Simulation summary

TbIrSi3 in I4mm; r2SCAN; imaginary dielectric function ε2 (interband only) at 3 eV: 18; imaginary dielectric function ε2 (interband only) at 5 eV: 8.1
AgCo4Se8 in F-43m; r2SCAN; imaginary dielectric function ε2 (interband only) at 0.5 eV: 31; imaginary dielectric function ε2 (interband only) at 0.75 eV: 43; imaginary dielectric function ε2 (interband only) at 1 eV: 11; imaginary dielectric function ε2 (interband only) at 1.25 eV: 12; imaginary dielectric function ε2 (interband only) at 1.5 eV: 13; imaginary dielectric function ε2 (interband only) at 2 eV: 13
Sr2IrPt3Ge4 in P-4m2; r2SCAN; imaginary dielectric function ε2 (interband only) at 3 eV: 7.1; imaginary dielectric function ε2 (interband only) at 5 eV: 6.1
Y4CPSe2 in P2/m; r2SCAN; imaginary dielectric function ε2 (interband only) at 3 eV: 5.0; imaginary dielectric function ε2 (interband only) at 5 eV: 8.0
ZrGaSi in Cmcm; r2SCAN; imaginary dielectric function ε2 (interband only) at 3 eV: 21; imaginary dielectric function ε2 (interband only) at 5 eV: 12
Rh2PdSn in I4/mmm; r2SCAN; imaginary dielectric function ε2 (interband only) at 3 eV: 15; imaginary dielectric function ε2 (interband only) at 5 eV: 5.6
ZrTiIr2 in Cmcm; r2SCAN; imaginary dielectric function ε2 (interband only) at 3 eV: 23; imaginary dielectric function ε2 (interband only) at 5 eV: 15
Co2PdP in Cmcm; r2SCAN; imaginary dielectric function ε2 (interband only) at 3 eV: 11; imaginary dielectric function ε2 (interband only) at 5 eV: 8.1
SrNi3 in R-3m; r2SCAN; imaginary dielectric function ε2 (interband only) at 3 eV: 9.5; imaginary dielectric function ε2 (interband only) at 5 eV: 3.7
CrFeRh6 in P4/mmm; r2SCAN; imaginary dielectric function ε2 (interband only) at 0.5 eV: 181; imaginary dielectric function ε2 (interband only) at 0.75 eV: 91; imaginary dielectric function ε2 (interband only) at 1 eV: 71; imaginary dielectric function ε2 (interband only) at 1.25 eV: 58; imaginary dielectric function ε2 (interband only) at 1.5 eV: 52; imaginary dielectric function ε2 (interband only) at 2 eV: 35
C15 ZrV2 in Fd-3m; r2SCAN; imaginary dielectric function ε2 (interband only) at 0.5 eV: 119; imaginary dielectric function ε2 (interband only) at 0.75 eV: 51; imaginary dielectric function ε2 (interband only) at 1 eV: 30; imaginary dielectric function ε2 (interband only) at 1.25 eV: 28; imaginary dielectric function ε2 (interband only) at 1.5 eV: 29; imaginary dielectric function ε2 (interband only) at 2 eV: 34
Pd2ZnIn2 in P-3m1; r2SCAN; imaginary dielectric function ε2 (interband only) at 3 eV: 14; imaginary dielectric function ε2 (interband only) at 5 eV: 5.8
La2Ag5Zn12 in R-3m; r2SCAN; imaginary dielectric function ε2 (interband only) at 0.5 eV: 133; imaginary dielectric function ε2 (interband only) at 0.75 eV: 91; imaginary dielectric function ε2 (interband only) at 1 eV: 55; imaginary dielectric function ε2 (interband only) at 1.25 eV: 32; imaginary dielectric function ε2 (interband only) at 1.5 eV: 21; imaginary dielectric function ε2 (interband only) at 2 eV: 20
LaPd4Si2 in P42/mnm; r2SCAN; imaginary dielectric function ε2 (interband only) at 3 eV: 11; imaginary dielectric function ε2 (interband only) at 5 eV: 6.5
Y3AuGa3Ge2 in P-62m; r2SCAN; imaginary dielectric function ε2 (interband only) at 0.5 eV: 69; imaginary dielectric function ε2 (interband only) at 0.75 eV: 41; imaginary dielectric function ε2 (interband only) at 1 eV: 29; imaginary dielectric function ε2 (interband only) at 1.25 eV: 29; imaginary dielectric function ε2 (interband only) at 1.5 eV: 25; imaginary dielectric function ε2 (interband only) at 2 eV: 22
Ba2RuZnN in P4/mmm; r2SCAN+rVV10; imaginary dielectric function ε2 (interband only) at 3 eV: 5.1; imaginary dielectric function ε2 (interband only) at 5 eV: 4.1
Y2NiGe4 in Amm2; r2SCAN; imaginary dielectric function ε2 (interband only) at 3 eV: 15; imaginary dielectric function ε2 (interband only) at 5 eV: 9.9
Sc2HfRu3 in P-3m1; r2SCAN; imaginary dielectric function ε2 (interband only) at 3 eV: 14; imaginary dielectric function ε2 (interband only) at 5 eV: 14
ScPd14Ga in P4/mmm; r2SCAN; imaginary dielectric function ε2 (interband only) at 0.5 eV: 93; imaginary dielectric function ε2 (interband only) at 0.75 eV: 66; imaginary dielectric function ε2 (interband only) at 1 eV: 46; imaginary dielectric function ε2 (interband only) at 1.25 eV: 36; imaginary dielectric function ε2 (interband only) at 1.5 eV: 28; imaginary dielectric function ε2 (interband only) at 2 eV: 19
Ru2MoGe in P4/mmm; r2SCAN; imaginary dielectric function ε2 (interband only) at 0.5 eV: 21; imaginary dielectric function ε2 (interband only) at 0.75 eV: 25; imaginary dielectric function ε2 (interband only) at 1 eV: 25; imaginary dielectric function ε2 (interband only) at 1.25 eV: 23; imaginary dielectric function ε2 (interband only) at 1.5 eV: 32; imaginary dielectric function ε2 (interband only) at 2 eV: 33
Nd2Co3Al9 in Cmcm; r2SCAN; imaginary dielectric function ε2 (interband only) at 3 eV: 20; imaginary dielectric function ε2 (interband only) at 5 eV: 11
MgMn2C in P63/mmc; r2SCAN; imaginary dielectric function ε2 (interband only) at 3 eV: 10; imaginary dielectric function ε2 (interband only) at 5 eV: 9.4
AgCuSn2S4 in Fmm2; r2SCAN; imaginary dielectric function ε2 (interband only) at 3 eV: 3.4; imaginary dielectric function ε2 (interband only) at 5 eV: 8.7
YZrPd4Al2 in P-6m2; r2SCAN; imaginary dielectric function ε2 (interband only) at 3 eV: 13; imaginary dielectric function ε2 (interband only) at 5 eV: 8.6
ZrPt4 in Imma; r2SCAN; imaginary dielectric function ε2 (interband only) at 0.5 eV: 64; imaginary dielectric function ε2 (interband only) at 0.75 eV: 39; imaginary dielectric function ε2 (interband only) at 1 eV: 40; imaginary dielectric function ε2 (interband only) at 1.25 eV: 37; imaginary dielectric function ε2 (interband only) at 1.5 eV: 36; imaginary dielectric function ε2 (interband only) at 2 eV: 31
MgPdGa5 in P4/mmm; r2SCAN; imaginary dielectric function ε2 (interband only) at 3 eV: 12; imaginary dielectric function ε2 (interband only) at 5 eV: 5.2
Na2Au2Zn in Immm; r2SCAN; imaginary dielectric function ε2 (interband only) at 0.5 eV: 34; imaginary dielectric function ε2 (interband only) at 0.75 eV: 21; imaginary dielectric function ε2 (interband only) at 1 eV: 12; imaginary dielectric function ε2 (interband only) at 1.25 eV: 13; imaginary dielectric function ε2 (interband only) at 1.5 eV: 18; imaginary dielectric function ε2 (interband only) at 2 eV: 5.9
Cu5Sn in F-43m; r2SCAN; imaginary dielectric function ε2 (interband only) at 3 eV: 10; imaginary dielectric function ε2 (interband only) at 5 eV: 6.8
YPdZn4 in Cmcm; r2SCAN; imaginary dielectric function ε2 (interband only) at 0.5 eV: 118; imaginary dielectric function ε2 (interband only) at 0.75 eV: 77; imaginary dielectric function ε2 (interband only) at 1 eV: 50; imaginary dielectric function ε2 (interband only) at 1.25 eV: 32; imaginary dielectric function ε2 (interband only) at 1.5 eV: 23; imaginary dielectric function ε2 (interband only) at 2 eV: 13
YRuRhP2 in I-4m2; r2SCAN; imaginary dielectric function ε2 (interband only) at 0.5 eV: 24; imaginary dielectric function ε2 (interband only) at 0.75 eV: 27; imaginary dielectric function ε2 (interband only) at 1 eV: 26; imaginary dielectric function ε2 (interband only) at 1.25 eV: 30; imaginary dielectric function ε2 (interband only) at 1.5 eV: 24; imaginary dielectric function ε2 (interband only) at 2 eV: 16
YbMn2Sb2 in P-3m1; r2SCAN+rVV10; imaginary dielectric function ε2 (interband only) at 3 eV: 14; imaginary dielectric function ε2 (interband only) at 5 eV: 9.1
ScAg2Zn9 in R-3m; r2SCAN; imaginary dielectric function ε2 (interband only) at 0.5 eV: 86; imaginary dielectric function ε2 (interband only) at 0.75 eV: 50; imaginary dielectric function ε2 (interband only) at 1 eV: 41; imaginary dielectric function ε2 (interband only) at 1.25 eV: 43; imaginary dielectric function ε2 (interband only) at 1.5 eV: 32; imaginary dielectric function ε2 (interband only) at 2 eV: 28